DFT results

ωB97X-D3(BJ) gives the gas-phase conversion of CuCl to Cu(SiH3) via silylation by Si2H6 with release of SiH3Cl a reaction entropy at 298 K and 1 bar of 4.9 J/(mol K) and a zero-point contribution to the reaction enthalpy of 1.3 kJ/mol.